Simulation summary

RuCl2(CO)3 adsorbed on Ru(0001) precovered with 23.9 B per nm², 1.59 nm² cell by optB88-vdW//rev-vdW-DF2 (remark: the same calculation in rev-vdW-DF2 missed its lab check on clean surfaces; an adsorbed state may be short-lived; the search may have missed a lower arrangement of the layer) => adsorption energy (negative if bound) -2.81 eV